{"formula": "NiTeO4", "sg": "P21/c", "xc": "r2SCAN+U", "calculated E_gap [eV]": 1.77}
{"formula": "BaLa₂O₄", "sg": "No. 166", "xc": "r2SCAN+rVV10", "calculated smallest valence-to-conduction band separation at the same k-point [eV]": 3.58}
{"formula": "Lu2NbO5(OH)", "sg": "P1", "case": "no spin", "xc": "r2SCAN meta-GGA", "ΔH_f [eV/atom]": -3.16}
{"formula": "K₂Zn(CO₃)₂", "sg": "No. 166", "xc": "r2SCAN+rVV10", "calculated E_gap [eV]": 3.74}